HgMg4S5 (I-4); HSE06; E_f: -1.28 eV atom⁻¹
Co₂PtCu₄ (Imm2, #44); PBEsol; calculated energy gap: 0.00 eV
Ru5Ni (Cmmm); PBEsol; density: 12.08 g/cm^3; ⟨dNN⟩: 2.617 Å; a-axis length: 3.724 Å; unit-cell parameter b: 11.17 Å; lattice parameter c: 3.729 Å; mean distance d_avg of the 12 nearest atoms from the Ru site: 2.634 Å
Mn₂Fe₃Pt₂Ni₃ (P4/mmm, #123); HSE06 (remark: not the ground state; doubtful: it includes the strain energy of another functional's geometry); E_f: -0.31 eV atom⁻¹
Nb₃MoC₄ (I4/mmm, #139), using the Zr₃MoC₄ cell parameters; PET-MAD-S 1.6 (machine-learned potential); G_VRH: 125.5 GPa; isotropic Young's modulus in the Voigt–Reuss–Hill (VRH) scheme: 315.4 GPa; second-order elastic constant C11: 421.6 GPa; second-order elastic constant C12: 112.0 GPa; second-order elastic constant C13: 111.1 GPa; second-order elastic constant C33: 429.7 GPa
Ca₂SiTe₄ (Imma, #74), Imma atomic arrangement with 46% mixed pairs; PBEsol; electronic density of states near the Fermi level (within about 0.4 eV): 0.436 states/eV per atom; E − E(Cmmm ordering): 121.7 meV per atom
Ru₂As₃Bi (Pm, #6); HSE06; E_onset (α = 10 μm⁻¹): 1.295 eV; R(589 nm): 46.14 %; refractive index at 589 nm: 4.750; 589 nm extinction coefficient: 1.488; refractive index at 193 nm: 1.394; 193 nm extinction coefficient: 2.990
Pb₂Sc₂S₃Po₂ (P3̄m1, #164); rVV10 (remark: without LO-TO splitting); maximum zone-center phonon frequency (no LO-TO splitting): 285 cm⁻¹